First-principles data

Rb2CaCd2Te4 (C2/m, monoclinic) / HSE / calculated smallest direct gap: 2.183 eV / hole effective mass (harmonic mean over directions): 0.546 m₀
Si6CSn2Ge3 (C2, monoclinic), -1.6% biaxial strain in the (001) plane / r²SCAN (remark: doubtful: the gap is so narrow that the bands may be crossed or inverted) / calculated smallest direct gap: 0.068 eV
ordered In0.25Al0.75P0.5Sb0.25As0.25 (Amm2, orthorhombic), at 1.5 GPa / HISS+SOC / calculated smallest direct gap: 0.989 eV
tungsten telluride (WTe2) (R3m, rhombohedral), +3% biaxial strain in the (0001) plane, other dimensions held / LDA (VWN) / calculated smallest direct gap: 0.786 eV